Simulation summary

DFT (PBE) run on Ba3CdTa2O9 [P-3m1], Mo substituting for Ta, 1 in 4 finished: net magnetic moment of the simulation cell (spin only) = 1 μB, maximum local spin moment = 0.735 μB